At the PBE level, tetragonal Cu$_3$Co$_3$Fe$_2$ [P4mm, no. 99] shows a density of states within about 0.2 eV of the Fermi level of 0.846 states/eV per atom, a spin polarisation near the Fermi level of -60.42 % and a largest spin moment on one atom of 2.721 μB.